Calculated properties

[r²SCAN on HSE06 geometries] anatase (titanium(IV) oxide), copper substituting for titanium, charge +1, spin 2, about Cs symmetry, nucleus: O with 1 Cu at 1.97 Å and 2 Ti at 2.09 to 2.28 Å, 1.97 Å from the atom with the most spin (remark: a lower, rearranged state exists): nuclear quadrupole coupling constant of ¹⁷O = -12.6 MHz, site spin magnetisation (Voronoi-cell integration) = 0.968 electrons
[r²SCAN+rVV10] clean tungsten (110) surface, reaction MoCl5 → MoCl4* + Cl* at a full inhibitor layer of aniline (bound by aniline → C6H6N* + ½ H2; 2.0 per nm²), less one molecule per cell,, 1.48 nm² cell: Bader atomic charge of the Mo atom taking part in the reaction, at the transition state = 1.09 e, Bader atomic charge of the Cl atom taking part in the reaction, at the transition state = -0.62 e
[transition-state theory on ωB97M-V//PBE0-D3(BJ) with Lindemann falloff] the gas-phase reaction Zr(N(CH3)2)3Cp → Zr(CH3NCH2)(N(CH3)2)Cp + HN(CH3)2 (remark: this method missed its lab check on main-group rates; the saddle lies below the separated products): log10 of the rate coefficient in s⁻¹ at 300 °C with N2 as bath gas at 100 Pa = 0.3
[CCSD(T)//ωB97X-D3(BJ)] gas-phase ion-pair dissociation e⁻ + SiCl2(SH) → SiCl(SH)⁺ + Cl⁻ + e⁻ (remark: not checked against measurements): 0 K thermochemical limit for the reaction = 8.33 eV
[PBEsol on r²SCAN+rVV10 geometries] perovskite SrTiO3 with 1 Mg for Ti and 2 Ta for Ti in 4 formula units, lowest arrangement found, stress-free, space group P-1, pseudocubic axes a ≤ b ≤ c (remark: this method missed its lab check; its symmetry isn't settled): electronic dielectric constant along a = 4.96, relative permittivity at optical frequencies for E ∥ b = 4.96, clamped-ion dielectric constant in the c direction = 5.04
[a collision-limit estimate on ωB97M(2)//PBE0-D3(BJ)] the gas-phase reaction PtMe2(tmeda) → PtMe(tmeda) + Me, tmeda: tetramethylethylenediamine (remark: not checked against measurements): common logarithm of an upper bound on the high-pressure-limit rate constant in s⁻¹ at 200 °C = -16.3, common logarithm of an upper bound on the high-pressure-limit rate constant in s⁻¹ at 300 °C = -10.1, common logarithm of an upper bound on the high-pressure-limit rate constant in s⁻¹ at 400 °C = -5.7
[r²SCAN + SOC] Mg-Ga compound Mg2Ga [No. 190], r2SCAN structure: ρ₀λ product along a (constant mean free path approximation) = 25.4 ×10⁻¹⁶ Ω m², resistivity–mean free path product for transport along c, constant-λ approximation = 14.9 ×10⁻¹⁶ Ω m², ρλ product (constant mean free path, from the direction-averaged conductivity) = 20.6 ×10⁻¹⁶ Ω m²
[transition-state theory on rev-vdW-DF2//r²SCAN+rVV10 (no better than guessing on published processes)] bare (100) face of TiN vs. amorphous SiO2 with 4.1 OH per nm², initial uptake of bis(cyclopentadienyl)ruthenium after the inhibitor 3-hexyne (100 Pa; a full layer wherever it stays), precursor at 10 Pa (remark: this method missed its lab check on sticking probabilities; first steps on ideal surfaces, not a film's selectivity; one patch of a glass that a learned potential made; the limits are for a further step that takes 1 s or no time; the slab has a lower form; this approach missed its lab check on selectivity; uptake on TiN(100) is rough): lower-bound log₁₀ uptake-rate ratio, TiN(100)/SiO2, at 150 °C = 5.2, lower-bound log₁₀ uptake-rate ratio, TiN(100)/SiO2, at 250 °C = 3.4, upper limit of the common logarithm of the ratio of the uptake rate on the (100) surface of TiN to that on SiO2 at 150 °C = 10.3, upper limit of the common logarithm of the ratio of the uptake rate on the (100) surface of TiN to that on SiO2 at 250 °C = 7.5
[r²SCAN+rVV10] otherwise clean 1 ML Ge/Si(001)-(2×1), reaction GeH2* → Ge* + H2(g) (elimination from an adsorbed fragment; the group's H leaves with one of its own H atoms) bridging neighbouring atoms of two dimers in one row (Ge and Ge), 2.36 nm² cell (remark: other bonds change too; the surface rearranged as it relaxed): ΔZPE‡ = -0.09 eV, ZPE correction to the reaction energy, with separated products as the final state = -0.12 eV
[RPBE ΔSCF on r²SCAN+rVV10 geometries] 0.25 ML O(hcp)/Ru(0001)-(2×2), C atom (in C11H13Hf; bonded to 3 H and Hf) of reacted HfCp2Me2 (split into C11H13Hf (on O) and CH3 (on Ru)), coverage 0.99 per nm² (remark: its lab check passed, but had no case like this; other products may be lower): binding energy of the C 1s photoemission line (zero at the Fermi level, calibrated using one measured line) = 282.70 eV
[optB88-vdW//r²SCAN+rVV10] β-Si3N4(0001) with 6.0 OH/nm² and 6.0 NH/nm², reaction N-H* + Hf(NO3)4 → N-Hf(NO3)3* + HNO3, 1.50 nm² cell (remark: not checked against measurements; other bonds change too; the slab has a lower form): final-state energy with products adsorbed, relative to reactants at infinite separation = -0.16 eV, overall energy change of reaction from isolated reactants to isolated products = 0.49 eV, byproduct desorption energy, E_des = 0.65 eV
[RPBE + defect scattering theory] NiSi [Pnma], Fe on Ni's site (remark: not checked against measurements): direction-averaged residual resistivity per atomic percent in the dilute limit = 8.70 μΩ cm per at.%